DFT results

We ran optB88-vdW on the (111) facet of cubic AuAg3In8 (Pm-3m) (t_film = 7.6 Å) (remark: doubtful) and found that its electronic density of states near the Fermi level (within about 0.2 eV) is 0.327 states/eV per atom.

We ran r2SCAN+rVV10+SOC on a neutral missing copper atom in rhombohedral CuInSn (R-3m) (24-site supercell) and found that its electronic density of states near the Fermi level (within about 0.4 eV) is 0.376 states/eV per atom.

We ran HSE on phosphorus replacing oxygen (site 2 of 3) in brownmillerite Ba2In2O5 (1 of 20 replaced) and found that its unit-cell parameter a is 16.45 Å, its lattice constant b is 6.411 Å, its lattice constant c is 6.021 Å, its mean dopant-site bond length (CN = 2) is 2.464 Å and its change in average atomic volume is 4.028 %.

When the (11-20) facet of rhombohedral KScSe2 (R-3m) (t_film = 9.9 Å) is calculated with r2SCAN+rVV10, the calculated bandgap energy is 1.6 eV.

When monoclinic Cu4Hg2Ge2Te3S5 (Pm) is calculated with PET-OMAD-S+D3(BJ) (machine-learned potential), the enthalpy of formation is -0.2 eV per atom.

When tin replacing scandium in a sheet of ScPS4 (1 of 6 replaced) is calculated with LDA (remark: doubtful), the CBM depth below vacuum is 5.7 eV.

When S substituting for Se (next to 4 Ca and 2 Y) in CaYSe2 (P4/mmm) (25% S) is calculated with WC+SOC, the electronic density of states near the Fermi level (within about 0.4 eV) is 0.316 states/eV per atom.

When an atomically thin sheet of TiF is calculated with r2SCAN+SOC, the WF is 4.1 eV.

When triclinic Zr10MoW (P-1) is calculated with r²SCAN, the enthalpy of formation is 0.0 eV per atom.

When tetragonal CrPd12Sn3 (P4/mmm) is calculated with GGA-PBEsol, the electronic density of states near the Fermi level (within about 0.4 eV) is 0.653 states/eV per atom, the spin polarization ratio near the Fermi energy is 34.37 % and the max. atomic spin moment ms is 2.830 Bohr magnetons.

We ran N12 on silicon replacing niobium in hexagonal Nb3Se4 (P63/m) (1 of 12 replaced) and found that its electronic density of states near the Fermi level (within about 0.4 eV) is 0.459 states/eV per atom.

We ran r²SCAN on triclinic Ba2Sb2As3P (P1) and found that its enthalpy of formation is -0.8 eV per atom.

We ran r²SCAN on the (110) facet of tetragonal MgHfIr2 (P4/mmm) (t_film = 6.8 Å) and found that its surface formation energy is 2.2 J/m².

We ran r2SCAN+D3(BJ) on the (010) surface of MgCdZnSe3 (Imm2) (6.2 Å film) and found that its surface formation energy is 0.6 J/m².

When trigonal In3SeF7 (P3m1) is calculated with rVV10, the calculated smallest valence-to-conduction band gap at the same k-point is 2.317 eV.

We ran HISS on a neutral yttrium-on-magnesium antisite in tetragonal CaMgY2 (P4mm) (32-site supercell) and found that its electronic density of states near the Fermi level (within about 0.4 eV) is 1.069 states/eV per atom.

We ran HISS on the (110) facet of tetragonal Sr2CaBN3 (P4/mmm) (t_film = 7.8 Å) and found that its calculated smallest valence-to-conduction band gap at the same k-point is 2.069 eV.

When YSc4Ir5 (P4/mmm) is calculated with GGA-PBEsol, the volume is 17 Å³/atom.

We ran HISS on the (110) surface of NbW5Mo4 (P4/mmm) (8.9 Å film) (remark: doubtful) and found that its electronic density of states near the Fermi level (within about 0.2 eV) is 0.544 states/eV per atom.

We ran vdW-DF2 on silicon replacing antimony in tetragonal Hf2Sb (I4/mmm) (1 of 16 replaced) (remark: doubtful: it includes the strain energy of another functional's geometry) and found that its ΔE_sub is 0.0 eV.

We ran r2SCAN+rVV10 on a neutral missing potassium atom (4-fold site) in tetragonal K3NiO2 (P41212) (24-site supercell) and found that its total magnetization of the cell is 5 Bohr magnetons and its max. atomic spin moment ms is 1.002 Bohr magnetons.

We ran GGA-PBEsol on the (100) facet of orthorhombic AgSn5 (Cmmm) (t_film = 5.0 Å) and found that its electronic density of states near the Fermi level (within about 0.2 eV) is 0.395 states/eV per atom.

When triclinic Al4Ga2AsP5 (P1) is calculated with r²SCAN, the density is 3.176 g/cm³, the mean nearest-neighbour distance is 2.371 Å, the unit-cell parameter a is 6.717 Å, the lattice constant b is 6.718 Å, the lattice constant c is 7.470 Å and the Ga–neighbour distance averaged over the 4 closest atoms is 2.379 Å.

When rhombohedral Pb3SnO6 (R-3) is calculated with r²SCAN, the average electron effective mass is 2.38 m_0.

We ran HISS on a (100) film of CaMgSb2 (about 9 Å thick ({100} on the underlying tetragonal axes), with Cd for the outermost Mg) and found that its calculated smallest valence-to-conduction band gap at the same k-point is 0.610 eV.

When monoclinic MgGaVS3Se (Cm) is calculated with HSE, the magnetization M is 0.3 μB per atom.

When a neutral Ti-on-La antisite in BaLaTi2O5 (P4/mmm) (36-atom cell, from the pure elements) is calculated with r²SCAN, the ΔEf is 3.4 eV.

When tetragonal BaPbCr2O8 (I-4) is calculated with r²SCAN, the volume is 15 Å³/atom.

When Bi substituting for Ti (5-fold site) in TiO2(B) (C2/m) (1 in 12) is calculated with HSE, the ΔE_sub is 8.7 eV.

When a neutral Ti-on-As antisite (9-fold site) in Zr3Ti4As4 (Immm) (33-atom cell) is calculated with HISS, the electronic density of states near the Fermi level (within about 0.4 eV) is 0.454 states/eV per atom.

When a neutral missing copper atom in trigonal Au2CuSn3 (P312) (36-atom host supercell, chemical potentials taken from the elemental phases) is calculated with GGA-PBEsol, the ΔEf is 0.3 eV.

We ran HSE on a neutral aluminum self-interstitial in trigonal InAlPSb (P3m1) (36-atom host supercell, chemical potentials taken from the elemental phases) (remark: doubtful: it includes the strain energy of another functional's geometry) and found that its ΔEf is 2.1 eV.